{"formula": "amorphous Al2O3 with 7.2 F per nm²", "case": "reaction Al(HCOO)* + F* + HCOOH(g) → Al(HCOO)2* + HF(g) at a top Al atom (originally bonded to 2 O and 2 F), 1.11 nm² cell", "xc": "RPBE//r2SCAN+rVV10", "remark": "not checked against measurements; a state may be metastable; one patch of a glass that a learned potential made; the surface is metastable, as it has a lower form", "energy change on ligand uptake [eV]": 0.65}
{"formula": "tellurantimony (Sb2Te3)", "case": "iodine atom occupying a tellurium lattice site (I_Te), 6c site, 3 Sb neighbors, mean distance 3.00 Å, chemical potentials giving the lowest formation energy: Δμ(I) = -1.06 eV, Δμ(Te) = -0.22 eV (elemental references)", "xc": "r2SCAN+rVV10 with HSE06 band edges", "remark": "an unsure finite-size correction; not checked against measurements", "formation energy at the VBM for charge state +1 [eV]": 0.70, "formation energy with the Fermi level at midgap [eV]": 0.92}
{"formula": "reaction Ru(CH2CHCHCH2)(PhEt)* → Ru(cyclo[C(CHCH3)CHCHCHCHCH])(CH2CHCHCH2)* + H* on Ru(10-11)", "case": "PhEt: ethylbenzene", "xc": "harmonic transition-state theory on r2SCAN+rVV10//rev-vdW-DF2", "remark": "the same calculation in rev-vdW-DF2 missed its lab check on barriers; the barrier may be far too high, as the path may not begin at the reactant's lowest pose", "log10 of the rate constant of the forward reaction in s⁻¹ at 200 °C": 5.1, "log10 of the rate constant of the forward reaction in s⁻¹ at 300 °C": 6.5, "log10 of the rate constant of the forward reaction in s⁻¹ at 400 °C": 7.5, "log10 of the reactive uptake coefficient per gas-surface collision at T = 300 °C": 0.0}
{"formula": "TaCl5 adsorbed on a freestanding MoS2 monolayer with one S vacancy per 16 top-layer S sites", "case": "adsorbed without dissociation, 0.72/nm²", "xc": "r2SCAN+rVV10", "remark": "not checked against measurements", "adsorbate binding energy E_b (more negative = stronger binding) [eV]": -0.57}
{"formula": "α-quartz O2Si", "sg": "#154", "case": "arsenic atom occupying a silicon lattice site paired with a silicon vacancy (As_Si–V_Si), charge -3, atom: Si with 5 O at 1.63 to 1.83 Å, 1.8 Å from the defect", "xc": "HSE06 ΔSCF on r2SCAN geometries", "remark": "such values missed their lab check; an unsure alignment; the frozen core may make Si's shifts 10 to 20% too large", "Si 2p core-level shift relative to the perfect crystal [eV]": -2.36}
{"formula": "La in place of Hf paired with a vacancy of O at the head-to-tail 90° domain wall on (011) in polar orthorhombic (Pca21) Hf0.5Zr0.5O2", "case": "a twin that exchanges b and c, by the operation (a,c,b), cations ordered in planes that alternate along a, charge +1, defect at (0, 0, 0) and (0.25, -0.25, -0.25) of the non-polar parent's cell, 3-fold O site, one defect per 75 Å² of wall, wall moving with oxygen staying in its cation tetrahedron", "xc": "r2SCAN on r2SCAN+rVV10 geometries", "remark": "not checked against measurements", "pristine-wall migration barrier for the same area of wall [eV]": 0.054}
{"formula": "amorphous-phase InGaZnO4", "case": "O atom (bonded to 2 Ga and 1 Zn; 2.77 Å from the defect) at an O vacancy holding one H (charge -1; as H on metal; the missing O was bonded to 1 Ga and 2 Zn; nearest metals Zn at 1.9 Å, Ga at 2.0 Å, Zn at 2.1 Å, Ga at 2.6 Å and Zn at 2.9 Å)", "xc": "DFT (r2SCAN)", "remark": "not checked against measurements; a learned potential made the glass; metals trap two of the electrons, and in HSE06 such forms are almost never as stable as charge +1; includes a lasting rearrangement of the glass; without the cell's charged background, about 0.2 eV higher per unit of positive charge; with the core hole its sign may differ", "O 1s binding energy shift without final-state effects, relative to the O average in the defect-free film [eV]": 0.09, "initial-state chemical shift of the O 1s XPS binding energy from the same atom's defect-free value [eV]": 0.20}
{"formula": "H interstitial near the amorphous Al2O3/amorphous InGaZnO4 interface", "case": "5.2 Å deep in the amorphous Al2O3 measured from interface #2, number of bonds: 1 to O for charge +1 e, 3 to Al for charge -1 e", "xc": "TASK", "remark": "one site in one model; a metastable level in HSE06; its depth differs with its charge; the same calculation in HSE06 missed its lab check", "thermodynamic charge-state transition energy (0/-1) measured from the valence band top of amorphous InGaZnO4 [eV]": 1.24}
{"formula": "S at the bcc Mo Σ17 (530)[001] symmetric tilt grain boundary", "case": "area per solute atom of 0.87 nm²", "xc": "DFT (PBEsol)", "remark": "only its sign in r2SCAN was checked against measurements", "Δ(2γ_int) per solute atom in the Rice-Wang model, solute at its most stable site on either fracture surface (negative = embrittling) [eV]": -2.12}
{"formula": "one K atom on free-standing monolayer 1H-MoSe2 with two Se vacancies, one in each face and as close as they can be", "xc": "RPBE on r2SCAN+rVV10 geometries", "remark": "the same calculation in r2SCAN+rVV10 missed its lab check", "maximum binding energy over all sites, relative to the free atom (positive = bound) [eV]": 1.92, "energy relative to an adatom on the pristine sheet at its deepest site [eV]": -1.06}
{"formula": "gaseous Ta(OMe)", "case": "name: methoxotantalum", "xc": "PBE0-D3(BJ)//ωB97X-D3(BJ)", "remark": "not checked against measurements; a ground state's spin is unsure", "adiabatic IE [eV]": 6.34}
{"formula": "hydroxylated (010) face of beta-Ga2O3, originally bearing 5.8 terminal and 5.8 bridging OH per square nanometer, of which 0.7 per square nanometer are replaced by fluorine", "case": "reaction OH(surface) + HF(g) → F(surface) + H2O(g), surface unit cell of 1.37 nm²", "xc": "HSE06//r2SCAN+rVV10", "remark": "not checked against measurements", "mean energy change of the reaction on going from zero to this coverage [eV]": -0.46}
{"formula": "rhodium hydride RhH", "sg": "#225", "xc": "RPBE//rev-vdW-DF2", "remark": "only collinear orders in a small cell were searched", "net magnetic moment per f.u. [Bohr magnetons]": 0.34, "maximum on-site magnetic moment [Bohr magnetons]": 0.34}
{"formula": "aqueous-phase reaction of OH⁻ with Si(OH)3-SiH3 (Si cluster model) that breaks the Si-Si bond", "case": "no further explicit waters, etchant at 1 mol/L, associative path", "xc": "PBE0-D3(BJ)/SMD//B3LYP-D4", "remark": "this method missed its lab check; with so few waters the separated reactants lie too high, so the etchant seems too reactive", "maximum Gibbs energy rise from the reactants or any minimum to a later transition state at 25 °C [kJ mol⁻¹]": 59.1, "log10 k (Eyring, per bond, k in s⁻¹, 25 °C, 1 M etchant)": 2.4}
{"formula": "gaseous Bi(OtBu)3", "case": "from the crystal with space group P63, 6 formula units per primitive cell", "xc": "rev-vdW-DF2", "electric dipole moment [D]": 1.55, "lowest harmonic frequency [1/cm]": 23, "⟨Bi–O⟩ [Å]": 2.101}
{"formula": "Ba3Pt4Al4", "sg": "Cmcm", "case": "r2SCAN structure, axes b < a < c", "xc": "r2SCAN+SOC", "(ρ₀λ)_a, constant mean free path [×10⁻¹⁶ Ω m²]": 30.8, "product of bulk resistivity and electron mean free path for current along b, with constant mean free path [×10⁻¹⁶ Ω m²]": 46.5, "product of bulk resistivity and electron mean free path for current along c, with constant mean free path [×10⁻¹⁶ Ω m²]": 34.3, "ρλ product (constant mean free path, from the direction-averaged conductivity) [×10⁻¹⁶ Ω m²]": 36.1}
{"formula": "PH3(ads) on Si0.5Ge0.5(100)-(2×1)-H, with two H per dimer, one on each atom", "case": "adsorbed without dissociation, 0.82/nm²", "xc": "RPBE-D3//r2SCAN+rVV10", "remark": "not checked against measurements; one random arrangement of the alloy", "adsorbate binding energy E_b (more negative = stronger binding) [eV]": -0.20}
{"formula": "HfO2(-111) (monoclinic, hydroxylated, 2.3 terminal OH nm⁻² + 2.3 bridging OH nm⁻²)", "case": "Hf atom (in C6H18HfN3; bonded to 3 N, and to 2 O of the surface) of the adsorbed product of the step O-H* + HfCp(NMe2)3 → O-Hf(NMe2)3* + CpH, adsorption density 0.76 nm⁻²", "xc": "HSE06 ΔSCF on r2SCAN+rVV10 geometries", "remark": "its lab check passed, but had no case like this; its calibration, in a metal, may not carry over; the product may have lower forms; less sure for a transition metal in a compound", "Hf 4f7/2 XPS binding energy referred to the vacuum level of the surface before adsorption and calibrated to a single measured peak [eV]": 20.60}
{"formula": "uncovered W(100) substrate", "case": "one impact of a neutral 8 eV He atom, incident along the normal, on a line that passes 1.63 Å from W at the top and 1.06 Å from W 1.5 Å below the top, slab at 0 K", "xc": "r2SCAN molecular dynamics", "remark": "not checked against measurements; one trajectory, not a mean", "exit energy of the reflected He [eV]": 6.96, "reflected He energy as a percentage of its incident energy [%]": 87.0, "polar exit angle θ_f of scattered He, measured from the normal [deg]": 15, "scattering angle of reflected He relative to the incident direction [deg]": 165}
{"formula": "Si-Si bond cleavage in SiH2(OH)-SiH2OH (a cluster model of silicon) by HF in aqueous solution", "case": "3 additional explicit water molecules, 1 M etchant, associative mechanism", "xc": "ωB97M-V/SMD//B3LYP-D4", "remark": "this method missed its lab check", "gas-phase electronic component of the free-energy barrier at 25 °C [kJ mol⁻¹]": -6.4, "continuum solvation component of the Gibbs free energy barrier at 25 °C [kJ mol⁻¹]": 25.4, "ZPE correction to the activation free energy at 25 °C [kJ mol⁻¹]": -3.4, "thermal enthalpy contribution to ΔG‡ at 25 °C [kJ mol⁻¹]": 0.1, "activation entropy term −TΔS‡ at 25 °C [kJ mol⁻¹]": 47.8}
{"formula": "adsorbate-free Rh (111) facet", "case": "C atom (bonded to O and Co, and to Rh of the surface; one of 2 alike) of intact adsorbed dicobalt hexacarbonyl tert-butylacetylene, adsorption density 1.01 nm⁻²", "xc": "PBEsol ΔSCF on r2SCAN+rVV10 geometries", "remark": "its lab check passed, but had no case like this; at best metastable, as a reacted form is lower", "C 1s core-level binding energy (CLBE, Fermi-level reference, aligned to one measured peak) [eV]": 285.66}
{"formula": "m-Hf0.5Zr0.5O2 (010) slab in vacuum (P21/c, 3 cation layers)", "case": "layered order with Hf and Zr each on every other plane, no surface passivation", "xc": "one-shot HSE06 on r2SCAN+rVV10 orbitals and geometries", "remark": "not checked against measurements; it may have no barrier to the lower form; only metastable; the k-mesh can miss a band edge", "ionisation energy on the higher-vacuum-level side [eV]": 8.41, "ionisation potential referenced to the lower of the two faces' vacuum levels [eV]": 8.05, "electron affinity (E_vac − E_C), higher-E_vac face [eV]": 3.14, "electron affinity of the surface with the lower vacuum level [eV]": 2.78, "calculated VBM–CBM gap (counting any surface states) [eV]": 5.27}
{"formula": "single gas-phase pair of neutral Na and Rb atoms", "case": "lowest-energy electronic solution found, vs. two non-interacting atoms", "xc": "scalar-relativistic r2SCAN", "remark": "not checked against measurements", "energy relative to the separated atoms at R = 0.2 Å [eV]": 7809.9, "energy relative to the separated atoms at R = 0.25 Å [eV]": 4907.6, "energy relative to the separated atoms at R = 0.3 Å [eV]": 3215.2, "energy relative to the separated atoms at R = 0.35 Å [eV]": 2190.2, "energy relative to the separated atoms at R = 0.4 Å [eV]": 1551.0, "energy relative to the separated atoms at R = 0.45 Å [eV]": 1138.3}
{"formula": "Zr2Al intermetallic", "sg": "#140", "case": "relaxed using the r2SCAN functional", "xc": "DFT (PBEsol)", "Sharvin conductance per unit area through the (001) plane [×10¹⁵ S/m²]": 0.680, "Sharvin conductance per unit area through the (100) plane [×10¹⁵ S/m²]": 0.528, "Sharvin conductance per unit area through the (110) plane [×10¹⁵ S/m²]": 0.530, "Sharvin conductance per unit area through the (101) plane [×10¹⁵ S/m²]": 0.679, "Sharvin conductance per unit area through the (111) plane [×10¹⁵ S/m²]": 0.651}